crystal & space group & system & method & remark & result \\
\hline
Zn$_{3}$CaGe$_{2}$ & No. 12 & (100) surface, slab thickness = 21.5 Å & hybrid DFT (HSE06) & - & computed band gap 0.0 eV \\
Al$_{4}$GaN$_{5}$ & No. 82 & (100) surface, slab thickness = 13.9 Å & rSCAN & - & ionization energy 6.0 eV \\
Hf3Pd2In3 & P-62m & - & DFT (r2SCAN) & - & density of states within about 0.2 eV of the Fermi level 0.611 states/eV per atom \\
Zn$_{3}$Au$_{4}$Sc & No. 123 & neutral Sc antisite on the Au site, 32-atom simulation cell & TM & - & density of states within about 0.4 eV of the Fermi level 0.392 states/eV per atom \\
Al$_{3}$Ga$_{2}$As$_{5}$ & No. 8 & - & DFT (r2SCAN) & - & formation energy -0.6 eV per atom \\
Zn$_{2}$CdSe$_{3}$ & No. 119 & Ag at the Cd position, site fraction 1/5 & hybrid DFT (HSE06) & doubtful & net spin moment of the cell 0.500 μB; largest spin moment on one atom 0.071 μB \\
AlNaK$_{2}$P$_{2}$ & No. 72 & Hg at the Na position, doped with 25% mercury & hybrid DFT (HSE06) & - & computed widest gap near the Fermi level 0.873 eV; computed gap between filled and empty levels 0.000 eV \\
SrZnGa2 & Cmcm & (001) surface, 10.1 Å film & hybrid DFT (HSE06) & doubtful: it includes the strain energy of another functional's geometry & surface energy 0.9 J/m² \\